Calculated properties

r²SCAN predicts that hexagonal Mn3Sr4Ge3O15 (space group P6_3/m) has a mean atomic spin moment of manganese including its induced spin density of 3.65 μ_B.